Calculated properties

H-terminated Si(100)-(2×1), one H per dimer atom, etch step (*O)(*Si)(*SiH)SiF + HF(g) → (*O)(*Si)SiF2 + *SiH2 (HF breaking the Si-Si dimer bond; O inserted in one of its back bonds), 1.18 nm² cell by r2SCAN+rVV10 => length of the new Si-F bond in the product 1.59 Å, length of the new Si-H bond in the product 1.48 Å
a-SiO2 with a free-OH surface coverage of 1.4 groups/nm², etch step (*O)3Si(OH) + HF(g) + HF(g) → (*O)2SiF(OH) + *OH + HF(g) (HF breaking the Si-O back bond, with a second HF as the proton's relay), at the Si that starts bonded to O at 1.62, O at 1.64, O at 1.64 and O at 1.66 Å, whose 1.66 Å bond breaks, 1.45 nm² cell by r2SCAN+rVV10 (remark: one patch of a glass that a learned potential made; one site of one small amorphous model; other bonds change too; the surface is metastable, as it has a lower form) => length of the new Si-F bond in the product 1.59 Å, length of the new O-H bond in the product 0.96 Å